First-principles data

[mBEEF] BaAg2SnS2Se2 (C2), (100) face, 12.3 Å film: E_vac − E_CBM = 4.07 eV
[LDA] TlAsTe2 (R3m), (11-20) face, 10.4 Å film: E_vac − E_CBM = 3.96 eV
[SCAN] CaBi2O4 (C2/m), (001) face, 18.3 Å film: E_vac − E_CBM = 3.61 eV
[r²SCAN+D3(BJ)-ATM] MgSc2SnO6 (P-3m1), (10-10) face, 11.6 Å film: E_vac − E_CBM = 3.54 eV